First-principles data

Formula; Symmetry; Functional; Result
UAgNa2Se4; P2/m, No. 10; r²SCAN+rVV10; modulus of the U atomic spin moment with SO coupling 1.39 Bohr magnetons
Sr2Ca2Pt3; R-3m; DFT-r2SCAN; resistivity–mean free path product along the worst axis 42.5 ×10⁻¹⁶ Ω m²